Task: estimate the r²SCAN result for Ag substituting for Ti in TiMo4 (space group R-3m) (1 in 7).
Answer: lattice parameter along the a axis 4.445 Å, c 13.72 Å, mean dopant-site bond length (CN = 14) 2.925 Å and per-atom volume change ΔV/V_0 0.224 %

Task: estimate the PBEsol+DMFT result for Co7 Cr1 (space group Fm-3m).
Answer: largest lasting magnetic moment of any d shell in the paramagnetic regime 1.064 μ_B and max. instantaneous d moment 2.411 μ_B

Q: What does GGA-PBEsol give for neutral H at an interstitial site in Ag1 Au1 Pd1 Sc1 (space group I-4m2) (supercell size: 32 atoms)?
A: The electronic density of states near the Fermi level (within about 0.4 eV) is 0.338 states/eV per atom.

Task: estimate the LDA result for the (001) surface of TiGa (space group I41/amd) (19.2 Å film) (remark: doubtful: it includes the strain energy of another functional's geometry).
Answer: surface energy γ 1.6 J/m²

Q: What does GGA-PBEsol give for a neutral native Fe interstitial in Ca1 Fe1 P2 Ru1 (space group I-4m2) (supercell size: 25 atoms)?
A: The electronic density of states near the Fermi level (within about 0.4 eV) is 0.480 states/eV per atom, the spin polarization around the Fermi energy is -8.85 %, the net magnetic moment of the simulation cell (spin only) is 1.137 μ_B and the largest local spin magnetic moment μ_spin is 0.816 μ_B.

Task: estimate the mBEEF result for Ca substituting for Pt in Pt2Si (space group I4/mmm) (1 in 16).
Answer: ΔE_sub 2.9 eV

Q: What does HSE give for Ga1 Ge2 Sb1 (space group I-42d)?
A: The electronic density of states near the Fermi level (within about 0.4 eV) is 0.020 states/eV per atom.

Q: What does GGA-PBEsol give for neutral Ir on the Rh site in Ir3 Rh1 (space group P4/mmm) (32-atom host supercell, Ir-rich regime)?
A: The ΔE_f is 0.0 eV.

Task: estimate the LDA result for Ti4SiN2 (space group Cmcm).
Answer: E_f -1.6 eV/atom

Task: estimate the HSE result for a S substitutional on As (site 4 of 4) in Al4 As3 Sb1 (space group Cm) (dopant: S, 16.7%).
Answer: calculated largest E_g near the Fermi energy 1.132 eV and calculated ε(lowest unoccupied) − ε(highest occupied) 0.000 eV

Q: What does GGA-PBEsol give for an Au substitutional on Zn in Ag1 In1 Te4 Zn2 (space group I-42m) (1 out of 8)?
A: The ΔE_sub is 1.1 eV.

Task: estimate the r²SCAN result for the (001) surface of PtBiS (space group P213) (9.4 Å film).
Answer: surface energy γ 0.4 J/m²

Q: What does HSE give for the (0 0 1) face of Ir1 Ta1 (space group Pmma) (14.4 Å thick film)?
A: The work function is 4.5 eV.

Q: What does r²SCAN give for an isolated sheet of Sn1 Te2 Zn1 (space group P63mc) (number of layers: 2) (remark: doubtful)?
A: The E_vac − E_CBM is 5.6 eV.

Q: What does GGA-PBEsol give for Fe2 Pb3 Rh8 Sn1 Zn2 (space group I4/mmm)?
A: The volume per atom is 15 Å³/atom.

Q: What does LDA give for Al1 Nb3 Pt1 W3 (space group R3) (remark: doubtful: it includes the strain energy of another functional's geometry)?
A: The E_f is -0.2 eV/atom.

Task: estimate the GGA-PBEsol result for a neutral Si vacancy (site 3 of 4) in Sn2Si2Ge3 (space group P1) (42-atom cell, from the pure elements) (remark: doubtful).
Answer: ΔE_f 2.2 eV

Task: estimate the HSE result for a Ca substitutional on Sc in Al1 La2 O6 Sc1 (space group P21/c) (1 out of 4).
Answer: calculated largest E_g near the Fermi energy 5.788 eV, calculated ε(lowest unoccupied) − ε(highest occupied) 0.000 eV and largest local spin magnetic moment μ_spin 0.107 μ_B

Task: estimate the r²SCAN result for a Bi substitutional on Ca in Ca1 F2 (space group Fm-3m) (1 out of 8).
Answer: lattice parameter along the a axis 5.515 Å, mean dopant-site bond length (CN = 8) 2.505 Å and per-atom volume change ΔV/V_0 4.263 %

Task: estimate the r2SCAN+SOC result for neutral Hf on the Ti site (site 1 of 3) in C2 Hf2 N5 Ti5 (space group C2/m) (supercell size: 42 atoms).
Answer: electronic density of states near the Fermi level (within about 0.4 eV) 0.319 states/eV per atom

Q: What does r2SCAN+SOC give for the (10-10) face of Hf3 N4 Sc2 (space group P-3m1) (11.0 Å thick film)?
A: The electronic density of states near the Fermi level (within about 0.2 eV) is 0.400 states/eV per atom.

Q: What does LDA give for Cd4 S2 Se1 Te1 (space group Cm) (remark: doubtful: the gap is so narrow that the bands may be inverted)?
A: The hole effective mass (harmonic mean over directions) is 0.149 mₑ.

Task: estimate the optB86b-vdW result for La2Ni2GeAs (space group P-6m2).
Answer: electronic density of states near the Fermi level (within about 0.4 eV) 0.716 states/eV per atom

Q: What does WC give for a neutral Nb-on-Ta antisite (site 1 of 2) in HfTa2Nb5N8 (space group P1) (32-atom cell)?
A: The electronic density of states near the Fermi level (within about 0.4 eV) is 0.261 states/eV per atom.

Q: What does HSE give for Te substituting for Hf in tetragonal SrHfO3 (space group I4/mcm) (25% Te) (remark: doubtful: the cell's symmetry or starting geometry may have kept it from a lower structure)?
A: The calculated largest E_g near the Fermi energy is 3.308 eV and the calculated ε(lowest unoccupied) − ε(highest occupied) is 3.308 eV.
In experiments on undoped SrHfO3 (cubic perovskite, Pm-3m), the band gap is 6.1 eV.

Task: estimate the SOGGA result for B2 VRu.
Answer: electronic density of states near the Fermi level (within about 0.2 eV) 1.641 states/eV per atom and avg. Fermi velocity v_F 3.001 10⁵ m/s

Task: estimate the r²SCAN result for Pd5Zn (space group P-62m).
Answer: lattice parameter along the a axis 4.756 Å and c 4.503 Å

Q: What does GGA-PBEsol give for the (11-20) face of Au1 Cu1 Ga2 O4 (space group P-6m2) (6.0 Å thick film)?
A: The ionization potential is 4.8 eV.

Q: What does HSE give for the (0 1 0) face of Bi1 Lu1 O4 (space group P2/c) (10.8 Å thick film) (remark: doubtful: the cells may differ in a second way, such as a distortion that only some of them made, so their differences needn't come from the stated change)?
A: The E_vac − E_CBM is 5.7 eV.

Q: What does r²SCAN give for the (010) surface of FrHPo (space group Amm2) (9.4 Å film)?
A: The surface energy γ is 0.2 J/m².

Q: What does LDA give for Mn1 Ru1 Se2 (space group P-4m2)?
A: The magnetization M is 0.5 μB/atom.

Q: What does optB86b-vdW give for the (110) surface of Rh2AgSi (space group P4/mmm) (8.1 Å film) (remark: doubtful: it includes the strain energy of another functional's geometry)?
A: The surface energy γ is 1.9 J/m².